{"formula": "tetragonal SnZr2Ba3O9", "sg": "No. 123", "xc": "PBE", "mean electron effective mass [electron masses]": 0.43}
{"formula": "monoclinic TiHfPbCaO6", "sg": "No. 6", "case": "at 12 GPa", "xc": "PBEsol", "remark": "doubtful: the cells may differ in a second way, such as a distortion that only some of them made, so their differences needn't come from the stated change", "mean electron effective mass [electron masses]": 0.69}
{"formula": "trigonal InSc2N3", "sg": "No. 164", "case": "strained +1.2% in shear between [0001] and [1-100]", "xc": "PBE", "remark": "doubtful", "mean electron effective mass [electron masses]": 0.36}
{"formula": "rhombohedral caesium hexafluorobismuthate", "sg": "No. 148", "case": "strained +1.8% in shear between [1-100] and [0001]", "xc": "PBEsol+D3", "remark": "doubtful: the differences between the cells may be largely numerical noise or rounding", "mean electron effective mass [electron masses]": 1.17}
{"formula": "monoclinic Al4SeS3", "sg": "No. 6", "xc": "PBE", "mean electron effective mass [electron masses]": 1.00}
{"formula": "tetragonal Rb5PI2", "sg": "No. 123", "xc": "PBEsol", "mean electron effective mass [electron masses]": 0.28}
{"formula": "GaAl4P5", "sg": "Imm2", "case": "+1% uniaxial strain along [010]", "xc": "PBE+D3(BJ)", "mean electron effective mass [electron masses]": 0.34}
{"formula": "monoclinic Pb2OF5", "sg": "No. 12", "case": "keeping the Sn2OF5 lattice", "xc": "PBEsol", "mean electron effective mass [electron masses]": 0.53}
{"formula": "ScPbPBr2", "sg": "P-6m2", "case": "on the lattice of ScPbPI2", "xc": "LDA", "mean electron effective mass [electron masses]": 0.35}
{"formula": "orthorhombic disodium molybdate", "sg": "No. 63", "case": "keeping the Na2CrO4 lattice", "xc": "optB88-vdW", "mean electron effective mass [electron masses]": 4.08}
{"formula": "monoclinic AlCuCl2Br2", "sg": "No. 8", "case": "uniaxially strained by +1% along [010]", "xc": "LDA", "mean electron effective mass [electron masses]": 0.36}
{"formula": "Zr2Se3S", "case": "freestanding sheet", "xc": "PBEsol", "mean electron effective mass [electron masses]": 0.35}